{"formula": "clean Cu(111) surface", "case": "surface Cu atom (bonded to 9 Cu, and to C of the adsorbate; 0.1 Å above the adsorbate-free surface's top heavy atom; one of 3 alike) beside the adsorbed product of the step Mo(CO)6 → Mo(CO)5* + CO*, surface concentration Γ = 1.14 nm⁻²", "xc": "r2SCAN on r2SCAN+rVV10 geometries", "remark": "the product may have lower forms", "initial-state Bader charge of Cu (no core hole) [e]": 0.10, "QTAIM charge of Cu in the presence of the core hole, including the hole's charge [e]": 0.57, "full span of initial-state Cu 2p3/2 XPS shifts within the set of like atoms (highest − lowest) [eV]": 0.06}